{"compound": "ZrO₂ (polar orthorhombic, Pca2_1) co-doped with Gd on 6.25% and Ge on 3.12% of cation sites, with charge-compensating vacancies on 1.56% of the O sublattice", "system": "stress-free, one quasi-random Zr29Gd2GeO63 cell, uniform polarization reversal through the tetragonal structure", "method": "r2SCAN+rVV10", "average displacement of the anions with respect to the cations [angstrom]": 0.474, "effective charge per anion over the polarisation reversal path [e]": -1.99}
{"compound": "Si-O bond breaking by HF(aq) in SiO₂ modeled as a SiF₃-OSiH₃ cluster", "system": "3 further explicit waters, etchant at 1 mol/L, associative path", "method": "DLPNO-CCSD(T)/CBS//B3LYP-D4 plus ωB97M-V/SMD solvation", "remark": "this method missed its lab check; in ωB97M-V/SMD it lies below a neighboring minimum, so is no barrier from that side", "TS3 free energy referenced to the free reactants (H transfer, 25 °C) [kJ mol⁻¹]": 19.4}
{"compound": "gas-phase dissociation HfCl2(NMe2)2⁺ → HfCl(NMe2)2⁺ + Cl", "method": "ωB97M-V//ωB97X-D3(BJ)", "remark": "not checked against measurements", "dissociation energy (T = 0 K) [eV]": 3.60}
{"compound": "isolated neutral Br–Ag diatomic system", "system": "lowest electronic state found, head-on collision, by centre-of-mass energy", "method": "scalar-relativistic ωB97M-V", "remark": "not checked against measurements", "turning-point distance for a collision energy of 1 eV [angstrom]": 1.843, "turning-point distance for a collision energy of 3 eV [angstrom]": 1.764, "turning-point distance for a collision energy of 10 eV [angstrom]": 1.600, "turning-point distance for a collision energy of 30 eV [angstrom]": 1.387, "turning-point distance for a collision energy of 100 eV [angstrom]": 1.128, "turning-point distance for a collision energy of 300 eV [angstrom]": 0.901}
{"compound": "N_O defect in a-In-Ga-Zn-O with a cation ratio of In:Ga:Zn = 2:1:1", "system": "at an O site originally bonded to In at 2.10 Å, In at 2.17 Å, In at 2.19 Å, In at 2.38 Å", "method": "HSE06 (relaxed in HSE06)", "remark": "a learned potential made the glass; not checked against measurements, and a related check on crystals missed; the RPA puts such levels lower in energy; one site in one model; includes a lasting rearrangement of the glass", "transition level ε(+/−) measured down from the CBM [eV]": 1.07}
{"compound": "bare RuO2(110)", "system": "aniline adsorbed, 1.18 nm² cell", "method": "r2SCAN+rVV10", "remark": "r2SCAN+rVV10's magnetism here may be an artefact", "closest N···Ru contact, N of the molecule to Ru of the surface [angstrom]": 2.20, "closest H···O contact, H of the molecule to O of the surface [angstrom]": 2.05, "net charge of the adsorbed molecule by Bader charge analysis [e]": 0.30}
{"compound": "amorphous InGaO_x (In/Ga = 2/1)", "system": "In atom (bonded to 6 O; 3.77 Å from the defect) at an O vacancy (charge +2; the missing O was bonded to 2 In and 1 Ga; nearest metals Ga at 1.8 Å, In at 2.5 Å, In at 2.6 Å, In at 2.9 Å and In at 3.4 Å)", "method": "DFT (r2SCAN)", "remark": "such values missed their lab check, which had only other elements; a learned potential made the glass; includes a lasting rearrangement of the glass", "quadrupole coupling constant C_Q of ¹¹⁵In [MHz]": -165, "electric field gradient asymmetry parameter": 0.37}
{"compound": "wurtzite GaN doped with 16.7% Gd on the cation sites", "system": "(0001) film at -1% biaxial strain, one quasi-random Ga40Gd8N48 cell", "method": "DFT (r2SCAN)", "remark": "not checked against measurements", "kt² [%]": 2.5}
{"compound": "bare Cu(111) surface", "system": "reaction Hf(NEtMe)4 → C12H31HfN4* + H* (by C-H scission; Hf(NEtMe)4 = tetrakis(ethylmethylamido)hafnium) at a full inhibitor layer of pyridine (bound by pyridine → C5H4N* + ½ H2; 4.7 per nm²), less one molecule per cell,, 1.48 nm² cell", "method": "rev-vdW-DF2//r2SCAN+rVV10", "remark": "not checked against measurements", "transition-state level, with the zero of energy at the separated reactants [eV]": 1.05, "ETS − EIS, with the adsorbed state as initial state (IS) [eV]": 1.95, "inhibitor-induced shift in transition-state energy (inhibited minus uninhibited surface, each at its best site) [eV]": 1.81, "energy change of reaction from isolated reactants to adsorbed products [eV]": 0.57}
{"compound": "aqueous-phase reaction of Al(OH)₂(OAlF(OH)(H₂O))(H₂O) with H₂O to give AlF(OH)₂(H₂O) and Al(OH)₃(H₂O)", "system": "undissociated molecules at 1 mol/L in pure water, no explicit solvent", "method": "DLPNO-CCSD(T)/CBS//B3LYP-D4 plus ωB97M-V/SMD solvation", "remark": "checked against only a few measurements", "free energy of reaction ΔGr (T = 25 °C) [kJ mol⁻¹]": 36.4}
{"compound": "Ti₂ReB₂", "space_group": "P4/mbm, tetragonal", "system": "r2SCAN structure", "method": "r2SCAN + SOC + Boltzmann transport with a constant relaxation time", "remark": "the same calculation in r2SCAN missed its lab check on Hall coefficients for a constant mean free path; a component's sign depends on the scattering that is assumed; so anisotropic that a polycrystal's value can lie far from the mean", "ordinary Hall effect (OHE) coefficient in a weak a-axis magnetic field at 295 K (negative for electrons) [×10⁻¹⁰ m³/C]": 1.24, "ordinary weak-field Hall coefficient at 295 K with the field along the c axis (negative for electron-like carriers) [×10⁻¹⁰ m³/C]": 1.68, "ordinary Hall effect (OHE) coefficient averaged over orientations at 295 K (weak field, negative for electrons) [×10⁻¹⁰ m³/C]": 1.39}
{"compound": "W substituting for Al at the Σ5 (210)[001] symmetric tilt grain boundary in L12 Al3Sc", "system": "2.68 solute atoms per nm²", "method": "r2SCAN + Landauer transport", "remark": "this method missed its lab check on pure metals' clean boundaries; may not be converged", "change in specific resistance relative to the clean grain boundary [fΩ m²]": 1.32, "RA product [fΩ m²]": 2.85, "mean reflection coefficient for electrons [%]": 62.2, "specific Landauer conductance (per unit area) [×10¹⁵ S/m²]": 0.2179}
{"compound": "Ni(CH3N(CH2)CH2CH2N(CH3)CH3) adsorbed on Ni/Si-terminated NiSi(111)", "method": "rev-vdW-DF2", "minimum adsorbate–surface Ni–Si distance [angstrom]": 2.25, "minimum Ni(ads)-Ni(surf) bond distance [angstrom]": 2.51, "minimum adsorbate–surface C–Si distance [angstrom]": 1.92, "maximum C-N bond length within the adsorbate [angstrom]": 1.49, "C–C bond distance in the adsorbate [angstrom]": 1.53, "Ni–N bond distance in the adsorbate [angstrom]": 2.05}
{"compound": "a-Al₂O₃ slab with 7.2 surface OH per nm²", "system": "bis(ethylcyclopentadienyl)ruthenium adsorbed on a full inhibitor layer of acetylacetone (enol) (bound by Hacac + OH* → C5H7O2* + H2O; 3.6 per nm²), less one molecule per cell,, 1.11 nm² cell, gas at 10 Pa", "method": "transition-state theory on HSE06-D3(BJ)//r2SCAN+rVV10", "remark": "not checked against measurements; one patch of a glass that a learned potential made; the slab has a lower form; with estimated vibrations", "log10 θeq of the intact molecule at 250 °C, neglecting reactions": -7.8}
{"compound": "amorphous indium gallium zinc oxide with an atomic ratio of In:Ga:Zn = 1:2:1", "system": "O atom (neighbours Ga at 1.87 Å (which has 5 O), Zn at 1.92 Å (4 O), In at 2.04 Å (5 O); 2.71 Å from the defect) at an O vacancy (charge 0; the missing O was bonded to 1 In and 2 Ga; nearest metals In at 1.6 Å, Ga at 1.7 Å, Ga at 2.1 Å, Ga at 3.5 Å and Ga at 3.7 Å), 1 eV broadening, energy scale calibrated to ZnO's measured peak", "method": "LAK with a full core hole on r2SCAN geometries", "remark": "not checked against measurements; a learned potential made the glass", "O K-edge XAS peak cross-section (1st of 2 peaks) [Mb]": 0.80, "O K-edge XANES peak height (absolute cross section, 2nd of 2 peaks) [Mb]": 0.76}
{"compound": "α-cristobalite SiO2(101) with 4.9 single silanols per nm²", "system": "etch step (*O)TiF3 + HF(g) → *OH + TiF4(g) (HF breaking the last Ti-O back bond; once the site has reacted with 2 HF; Ti in place of the reacting Si atom; the site also has a dative bond to *OH), 1.63 nm² cell", "method": "r2SCAN+rVV10", "position of the slab's highest occupied electronic level after the step and loss of any gaseous product (vacuum level set to zero) [eV]": -7.89, "E_LUMO of the reacted slab (E_vac = 0, any gas product removed) [eV]": -1.43, "shift in the out-of-plane dipole per cell relative to the pre-step surface (positive toward vacuum, after reaction and loss of any volatile product) [e Å]": 0.36}
{"compound": "amorphous InGaZnO4 (cooled at 3 K/ps)", "system": "O atom (bonded to 2 Ga and 2 Zn; 2.78 Å from the defect) at an O vacancy holding two H (charge +2; as one H on metal and a hydroxyl; the missing O was bonded to 1 In, 1 Ga and 2 Zn; nearest metals Ga at 1.9 Å, Zn at 2.1 Å, Zn at 2.5 Å, In at 2.6 Å and Ga at 3.5 Å)", "method": "HSE06 on r2SCAN geometries", "remark": "such values missed their lab check; a learned potential made the glass; includes a lasting rearrangement of the glass", "C_Q(¹⁷O) [MHz]": 4.91}
{"compound": "reaction 13 Al(C2H5)3(g) + 3 TiF4(g) → Ti3Al(s) + 12 Al(C2H5)2F(g) + 15/2 C2H4(g) + 15/2 C2H6(g)", "method": "CCSD(T) with measured sublimation enthalpies and rev-vdW-DF2's formation energy of the solid", "ΔH_rxn(298 K) [eV]": -2.67}
{"compound": "bixbyite In₂O₃", "space_group": "Ia-3, cubic", "system": "substitutional Ti impurity at the In site (Ti_In), C2-symmetric In site, charge +1, no free-carrier scattering, 1e20 defects/cm³", "method": "r2SCAN + T-matrix and Boltzmann transport", "remark": "this method missed its lab check on dopants that give free carriers; the defect's scattering is probably a little low", "⟨τph-def⁻¹⟩ at 0.5 THz [ns⁻¹]": 0.013, "⟨τph-def⁻¹⟩ at 1 THz [ns⁻¹]": 0.21, "⟨τph-def⁻¹⟩ at 1.5 THz [ns⁻¹]": 1.1, "⟨τph-def⁻¹⟩ at 2 THz [ns⁻¹]": 3.7, "⟨τph-def⁻¹⟩ at 3 THz [ns⁻¹]": 23, "⟨τph-def⁻¹⟩ at 4 THz [ns⁻¹]": 42}
{"compound": "adsorbed MoOCl₄ on the clean (001) surface of C54-TiSi₂", "system": "coverage 0.64 per nm², intact", "method": "r2SCAN+rVV10", "remark": "not checked against measurements; partly dissociated, with a bond stretched by over 18%; the thin slab distorts; the surface is metastable, as it has a lower form; at best metastable, as a reacted form is lower in r2SCAN+rVV10", "Ead (negative values indicate attraction to the surface) [eV]": -6.88}
{"compound": "isolated neutral Zn–Ru diatomic system", "system": "lowest electronic state found, relative to the separate atoms", "method": "scalar-relativistic Hartree-Fock", "remark": "not checked against measurements", "V(r = 0.7 Å) [eV]": 591.7, "V(r = 0.8 Å) [eV]": 349.6, "V(r = 0.9 Å) [eV]": 217.1, "V(r = 1 Å) [eV]": 138.4, "V(r = 1.1 Å) [eV]": 89.44, "V(r = 1.2 Å) [eV]": 58.62}
{"compound": "N dangling bond (backed by three Ga) with added H near the interface of Al2O3 on GaN(0001)", "system": "1.3 Å into the GaN from interface 2, the N face, (000-1), of GaN against Al2O3", "method": "hybrid DFT (HSE06)", "remark": "one site in one model; a lower structure may be missing; not checked against measurements", "defect passivation energy with a reservoir of H₂ molecules and a mid-gap Fermi level in GaN (negative for an exothermic reaction) [eV]": -2.46}
{"compound": "Ru", "space_group": "P6₃/mmc, hexagonal", "system": "solute element Au at the (0001)-oriented free surface, unreconstructed, with the B step (close-packed, with a triangular microfacet), on the vicinal (01-19) surface with terraces 10.5 Å wide on average, between A and B steps in turn, one Au per 8.1 Å of step, with Au as an adatom on the terrace, in an hcp hollow", "method": "DFT-PBEsol", "vertical distance above the unrelaxed terrace plane [angstrom]": 2.10, "closest Au-Ru contact [angstrom]": 2.66}
{"compound": "Al", "space_group": "Fm-3m, cubic", "system": "cleavage fracture on a (111) plane decorated with Y_Al substitutional defects, 3.63 Y per nm² or 1 per 4 primitive cells of the plane, neutral cell, cut between atomic planes 2.30 Å apart", "method": "DFT (r2SCAN)", "remark": "not checked against measurements", "relaxed W_sep (total for the two surfaces) [J/m²]": 1.609}
{"compound": "bare W(110) surface", "system": "reaction Hf(OtBu)4 → Hf(OtBu)3* + OtBu* (Hf(OtBu)4 = tetrakis(tert-butoxo)hafnium) at a full inhibitor layer of (dimethylamino)trimethylsilane (bound by SiMe3(NMe2) → SiC5H14N* + ½ H2; 2.0 per nm²), 1.48 nm² cell, gas at 10 Pa", "method": "transition-state theory on r2SCAN+rVV10", "remark": "not checked against measurements; from a constrained structure, not a true saddle; the inhibitors move aside, over an unknown barrier; with estimated vibrations", "log10(ν / s⁻¹) of the reaction out of the adsorbed state at 250 °C": 9.8, "log10 of the forward rate constant from the adsorbed state (s⁻¹) at 250 °C": -25.7}
{"compound": "gas-phase reaction MoCl5 + cyclo[OSiH2OSiH2OSiH2OSiH2] → Mo(OSiH2OSiH2OSiH2OSiH2Cl)Cl4", "system": "second reactant: a molecular model of a siloxane ring of four Si; surface modeled: silica", "method": "ωB97M-V//ωB97X-D3(BJ)", "remark": "not checked against measurements", "heat of reaction ΔH at 298 K [kJ mol⁻¹]": -43.8, "reaction Gibbs energy ΔrG at 100 °C and 1 bar [kJ mol⁻¹]": 22.5, "reaction Gibbs energy ΔrG at 200 °C and 1 bar [kJ mol⁻¹]": 41.2, "reaction Gibbs energy ΔrG at 300 °C and 1 bar [kJ mol⁻¹]": 59.7, "reaction Gibbs energy ΔrG at 400 °C and 1 bar [kJ mol⁻¹]": 78.1}
{"compound": "H/4H-SiC(0001) (1 ML, Si on-top sites)", "system": "band of the umbrella of CH3 bonded to Si (3 modes per cell) at the reacting site after the step Si-H* + SiMe3(NMe2) → Si-SiMe3* + HNMe2, 1.0 nm² cell", "method": "rev-vdW-DF2", "remark": "the product may have lower forms", "intensity-weighted mean harmonic frequency [cm⁻¹]": 1230}
{"compound": "a Ge dangling bond (backed by two Ge and one O) near the interface of HfO2 on Ge(001)", "system": "0.3 Å into the Ge from interface 2, the lower (001) face of Ge against HfO2", "method": "TASK", "remark": "one site in one model; the same calculation in HSE06 failed its lab check on Si and SiC", "spacing of the (q/q−1) and (q+1/q) charge transition levels, U_eff = ε(q/q−1) − ε(q+1/q), at q = 0 [eV]": 0.44}
{"compound": "dissociative electron capture by gaseous SiHBrI to give SiHI + Br⁻", "method": "PBE0-D3(BJ)//ωB97X-D3(BJ)", "remark": "not checked against measurements", "reaction threshold energy from thermochemistry at 0 K [eV]": -0.43}
{"compound": "gaseous TaCl3(OEt)⁻", "system": "singlet, anion of: trichloro(ethoxo)tantalum", "method": "B2GP-PLYP-D3(BJ)//ωB97X-D3(BJ)", "relative electronic energy of the triplet (singlet = 0) [eV]": 0.22}
{"compound": "AuAl₂", "space_group": "Fm-3m, cubic", "system": "Cl in an interstitial position (Clᵢ), another low site, Cl next to 2 Al and 2 Au, host Al displaced off the lattice sites, 1.67 Å from the nearest ideal Al site", "method": "PBEsol on rescaled r2SCAN geometries", "remark": "not checked against measurements", "energy above the r2SCAN ground-state configuration (Cl coordinated by 4 Al and 1 Au, host Au displaced from its lattice position, ZPE not included) [eV]": 0.09}
{"compound": "HCHO* → CH₂* + O* on the Si-terminated CoSi₂(111) surface", "method": "optB88-vdW//rev-vdW-DF2", "remark": "the same calculation in rev-vdW-DF2 missed its lab check", "activation barrier relative to the adsorbed reactant [eV]": 0.54, "ETS relative to the gas-phase reactant [eV]": -0.69}